MACE-MPA-0 (machine-learned potential) predicts that In2TeO in Ima2 (remark: doubtful: it relaxed to a cell whose proportions differ from the given one's by over 8%) has a formation energy of -0.61 eV/atom.